Calculated properties

A neutral sulfur antisite on the selenium site (site 3 of 4) in TaPt2S2Se4 (Cm) (supercell size: 27 atoms, reference: pure elements) was studied in r2SCAN (remark: doubtful: it includes the strain energy of another functional's geometry), where its E_form equals -0.02 eV. Within LDA, a neutral indium-site vacancy (site 5 of 7) in ordered In0.875Ga0.125P0.875As0.125 (Pm) (supercell size: 32 atoms, reference: pure elements) (remark: doubtful: it includes the strain energy of another functional's geometry) is found to have an E_form of 4.12 eV. Within r2SCAN, a neutral selenium-site vacancy (5-fold site) in K2Se5 (dipotassium pentaselenide) (C2/m) (K-rich environment, 28 atoms per supercell) is found to have an E_form of -0.46 eV. A neutral niobium antisite on the tantalum site in Ta2Nb4CN5 (P-6m2) (supercell size: 48 atoms, reference: pure elements) was studied in r2SCAN+rVV10+SOC (remark: doubtful: it includes the strain energy of another functional's geometry), where its E_form equals 0.04 eV. A neutral palladium self-interstitial in BaPdSbO6 (P312) (supercell size: 27 atoms, reference: pure elements) was studied in r2SCAN+rVV10, where its E_form equals -2.58 eV. A neutral gold-site vacancy in AuAl7 (Fm-3m) (Au-rich environment, 64 atoms per supercell) was studied in HSE06 (remark: doubtful: it includes the strain energy of another functional's geometry), where its E_form equals 1.41 eV. A neutral sulfur-site vacancy (site 1 of 2) in CsScS2 (R3m) (supercell size: 28 atoms, reference: pure elements) was studied in r2SCAN, where its E_form equals 4.77 eV. Within r2SCAN+SOC, a neutral tellurium-site vacancy (site 3 of 5) in Ti3Te5 (P-1) (Te-rich environment, 32 atoms per supercell) (remark: doubtful: it includes the strain energy of another functional's geometry) is found to have an E_form of 2.93 eV. A neutral Cu vacancy in Ta3Cu (Pm-3n) (32-atom cell, Ta-rich) was studied in r2SCAN, where its E_form equals 3.50 eV. Within optB88-vdW, neutral interstitial fluorine in ordered Ge1.5Si1.5N4 (P-6) (supercell size: 28 atoms, reference: pure elements) (remark: doubtful: it includes the strain energy of another functional's geometry) is found to have an E_form of -0.75 eV. A neutral gallium self-interstitial in Ba4Ga2O (P21/m) (supercell size: 28 atoms, reference: pure elements) was studied in PET-OMAD-S (machine-learned potential), where its E_form equals -0.77 eV. A neutral zinc antisite on the copper site in MnCu4ZnAl2 (P4/mmm) (supercell size: 32 atoms, reference: pure elements) was studied in PBEsol, where its E_form equals 0.29 eV. A neutral As vacancy (site 4 of 4) in Ga2AlAs2Sb (Pm) (24-atom cell, from the pure elements) was studied in PBEsol+D3 (remark: doubtful: it includes the strain energy of another functional's geometry), where its E_form equals 3.27 eV. A neutral nickel antisite on the germanium site (6-fold site) in Y3Ni7Ge4 (C2/m) (supercell size: 28 atoms, reference: pure elements) was studied in HSE06 (remark: doubtful: it includes the strain energy of another functional's geometry), where its E_form equals 1.73 eV. A neutral Y-on-Ga antisite in Y3CuGa2Al3 (P31m) (27-atom cell, from the pure elements) was studied in PET-OMat-S (machine-learned potential), where its E_form equals 3.53 eV. Neutral interstitial nitrogen in Ti2Pt (I4/mmm) (supercell size: 27 atoms, reference: pure elements) was studied in MACE-MPA-0 (machine-learned potential), where its E_form equals -1.93 eV. A neutral lithium-site vacancy in LiBaSb (P63/mmc) (supercell size: 24 atoms, reference: pure elements) was studied in LDA (remark: doubtful: it includes the strain energy of another functional's geometry), where its E_form equals 1.58 eV. A neutral rhodium-site vacancy in B2 RhGa (Rh-rich environment, 32 atoms per supercell) was studied in PET-MAD-S 1.6 (machine-learned potential), where its E_form equals 1.24 eV. A neutral selenium-site vacancy (site 1 of 7) in TiPt4S3Se7 (P3m1) (supercell size: 45 atoms, reference: pure elements) was studied in rev-vdW-DF2 (remark: doubtful: it includes the strain energy of another functional's geometry), where its E_form equals 1.76 eV. A neutral copper antisite on the silicon site (site 1 of 2) in Cu2Si (P-62m) (Cu-rich environment, 27 atoms per supercell) was studied in LDA (remark: doubtful: it includes the strain energy of another functional's geometry), where its E_form equals -0.44 eV. Within PBEsol, a neutral cerium antisite on the barium site in BaCeN2 (P63/mmc) (supercell size: 32 atoms, reference: pure elements) is found to have an E_form of -1.00 eV. A neutral Na vacancy in RbNaO (P4/nmm) (24-atom cell, from the pure elements) was studied in PBEsol+D3(BJ) (remark: doubtful: it includes the strain energy of another functional's geometry), where its E_form equals 2.63 eV. A neutral zirconium-site vacancy (site 1 of 2) in Zr6Pb2O (P4/mnc) (supercell size: 36 atoms, reference: pure elements) was studied in PBEsol, where its E_form equals 1.53 eV. A neutral gold-site vacancy (site 2 of 4) in VAu6Cu (Pmmm) (supercell size: 32 atoms, reference: pure elements) was studied in AM05 (remark: doubtful: it includes the strain energy of another functional's geometry), where its E_form equals 1.35 eV. Within PET-OMat-S (machine-learned potential), a neutral nitrogen-site vacancy (next to 4 Sc and 2 Zr) in Sc3ZrN4 (Cmmm) (supercell size: 32 atoms, reference: pure elements) is found to have an E_form of 4.14 eV. Within PET-MAD-S 1.6 (machine-learned potential), a neutral zinc-site vacancy in SrAu2ZnSn (I-4m2) (supercell size: 25 atoms, reference: pure elements) is found to have an E_form of 0.52 eV. A neutral titanium-site vacancy (site 1 of 2) in TiNbN2 (P2/m) (supercell size: 24 atoms, reference: pure elements) was studied in r2SCAN, where its E_form equals 2.25 eV. A neutral fluorine-site vacancy in LiBaAlF6 (P312) (supercell size: 27 atoms, reference: pure elements) was studied in r2SCAN, where its E_form equals 7.03 eV. A neutral Sc vacancy in Sc2Ta3C4 (C2/m) (27-atom cell, from the pure elements) was studied in r2SCAN+SOC, where its E_form equals 5.05 eV. Within r2SCAN, a neutral niobium-site vacancy (next to 1 Pd and 7 Ta) in Ta5Nb6Pd (Immm) (supercell size: 24 atoms, reference: pure elements) is found to have an E_form of 3.42 eV. A neutral yttrium-site vacancy (next to 3 Si and 3 Te) in Y6Si2AsTe3 (P-1) (supercell size: 36 atoms, reference: pure elements) was studied in r2SCAN+D3(BJ)+SOC (remark: doubtful: it includes the strain energy of another functional's geometry), where its E_form equals 4.75 eV. Within PET-OMat-S (machine-learned potential), a neutral lanthanum antisite on the platinum site (site 1 of 3) in ordered LaPt2Ge0.5Si1.5 (P-4m2) (supercell size: 30 atoms, reference: pure elements) is found to have an E_form of 2.31 eV.